First-principles data

NbO$_{6}$Pb$_{2}$Zr (space group R3m) by BEEF-vdW => N(E) within ~0.4 eV of E$_{F}$ 0.388 states/eV per atom
Fe$_{5}$Ge$_{3}$ (space group P6$_{3}$/mcm), Al replacing Ge, substitution level 1/12 by HSE06 => N(E) within ~0.4 eV of E$_{F}$ 0.304 states/eV per atom, spin polarisation near the Fermi level -17.07 %, M$_{tot}$ per cell 55.97 Bohr magnetons, largest on-site spin moment 3.278 Bohr magnetons
MoNbSe$_{3}$Te (space group P$\bar{3}$m1), Bi replacing Se (site 3 of 3), substitution level 1/18 by optB88-vdW => N(E) within ~0.4 eV of E$_{F}$ 0.589 states/eV per atom
Ca$_{4}$Ni (space group R$\bar{3}$m) by HSE06 => N(E) within ~0.4 eV of E$_{F}$ 0.590 states/eV per atom
BCr$_{2}$ (space group I4/mcm), C replacing B, substitution level 1/8 by PBEsol => N(E) within ~0.4 eV of E$_{F}$ 0.829 states/eV per atom
MoNbW$_{2}$ (space group Immm) by HSE06 => N(E) within ~0.4 eV of E$_{F}$ 0.364 states/eV per atom
Au2Zn3Sn2 (space group P63/mmc), Cd substituting for Au (11-fold site), 1 in 12 by HSE06 => N(E) within ~0.4 eV of E$_{F}$ 0.291 states/eV per atom
Au$_{2}$GaPdSc$_{4}$ (space group R$\bar{3}$m), In replacing Ga, substitution level 1/4 by HSE06 => N(E) within ~0.4 eV of E$_{F}$ 0.490 states/eV per atom
Au$_{5}$Sn (space group R32) by OFR2 => N(E) within ~0.4 eV of E$_{F}$ 0.276 states/eV per atom
fluorite-type CoSi$_{2}$ by HISS => N(E) within ~0.4 eV of E$_{F}$ 0.247 states/eV per atom
BTi (space group Pnma), F replacing B, substitution level 1/16 by PBEsol => N(E) within ~0.4 eV of E$_{F}$ 0.531 states/eV per atom
As$_{3}$CoIr$_{4}$La$_{2}$ (space group P$\bar{4}$m2), neutral As-on-Ir antisite (site 1 of 3), supercell size: 30 atoms by r2SCAN => N(E) within ~0.4 eV of E$_{F}$ 0.419 states/eV per atom, spin polarisation near the Fermi level -14.94 %, M$_{tot}$ per cell 7.543 Bohr magnetons, largest on-site spin moment 2.148 Bohr magnetons
rhombohedral LaNiO$_{3}$, vanadium replacing Ni, substitution level 1/8 by LDA (remark: doubtful) => N(E) within ~0.4 eV of E$_{F}$ 0.351 states/eV per atom
FeHf$_{4}$Pt (space group P4/mcc) by LDA => N(E) within ~0.4 eV of E$_{F}$ 1.063 states/eV per atom
CaGa$_{2}$Pt$_{2}$ (space group P4/nmm), neutral Pt-on-Ca antisite, supercell size: 30 atoms by HSE06 => N(E) within ~0.4 eV of E$_{F}$ 0.319 states/eV per atom
A15 Mo$_{3}$Si by LDA => N(E) within ~0.4 eV of E$_{F}$ 0.496 states/eV per atom